Computed values

YCuSnSe₃ (#160) | r2SCAN | shear modulus of elasticity: 24 GPa | modulus of elasticity: 65 GPa
Lu₂SeS₂ (#71) | r²SCAN+rVV10 | shear modulus of elasticity: 35 GPa | modulus of elasticity: 87 GPa
ZnWMoN₄ (#160) | r2SCAN | shear modulus of elasticity: 147 GPa | modulus of elasticity: 380 GPa
Lu2GaSi (Amm2) | r2SCAN | shear modulus of elasticity: 67 GPa | modulus of elasticity: 160 GPa
Sc₅MoTcC₇ (#38) | PBEsol | shear modulus of elasticity: 103 GPa | modulus of elasticity: 259 GPa
LaCuO₃ (#73) | r²SCAN+U | shear modulus of elasticity: 29 GPa | modulus of elasticity: 80 GPa
Ti₄ON₄ (#87) | PBEsol | shear modulus of elasticity: 171 GPa | modulus of elasticity: 420 GPa
LiZnTiWO₆ (#146) | r²SCAN+rVV10 | shear modulus of elasticity: 96 GPa | modulus of elasticity: 246 GPa
TlPbAl₃SiO₈ (#7) | r2SCAN | shear modulus of elasticity: 38 GPa | modulus of elasticity: 97 GPa
LiLaMg₂ (#129) | r2SCAN | shear modulus of elasticity: 22 GPa | modulus of elasticity: 54 GPa
KVMo₂Se₆ (#189) | r2SCAN | shear modulus of elasticity: 21 GPa | modulus of elasticity: 52 GPa
Sb2O3 (Fd-3m) | r²SCAN+rVV10 | shear modulus of elasticity: 18 GPa | modulus of elasticity: 44 GPa
B₃O₂F₅ (#9) | r2SCAN | shear modulus of elasticity: 19 GPa | modulus of elasticity: 45 GPa
Os₃O₈ (#65) | r²SCAN+rVV10 | shear modulus of elasticity: 102 GPa | modulus of elasticity: 269 GPa
Ga₆ON₅ (#156) | PBEsol | shear modulus of elasticity: 79 GPa | modulus of elasticity: 205 GPa
KNa₂PO₄ (#114) | r2SCAN | shear modulus of elasticity: 23 GPa | modulus of elasticity: 58 GPa
trirutile-type NiSb₂O₆ | r²SCAN+U | shear modulus of elasticity: 103 GPa | modulus of elasticity: 264 GPa
Ti15MoN17Br15 (P4mm) | r2SCAN | shear modulus of elasticity: 19 GPa | modulus of elasticity: 45 GPa
ThVN₃ (#15) | r2SCAN | shear modulus of elasticity: 48 GPa | modulus of elasticity: 130 GPa
Mg₂NiGa (#194) | r2SCAN | shear modulus of elasticity: 48 GPa | modulus of elasticity: 119 GPa
LiIr3O8 (C2/m) | r2SCAN | shear modulus of elasticity: 91 GPa | modulus of elasticity: 235 GPa
Ti₃Nb₃Sb₂ (#155) | r²SCAN+rVV10 | shear modulus of elasticity: 50 GPa | modulus of elasticity: 136 GPa
ordered Rb₀.₂₅K₀.₇₅HgSbTe₂.₅Se₀.₅ (#6) | r2SCAN | shear modulus of elasticity: 6 GPa | modulus of elasticity: 16 GPa
Ge3TeSe2 (Pnma) | r²SCAN+rVV10 | shear modulus of elasticity: 18 GPa | modulus of elasticity: 43 GPa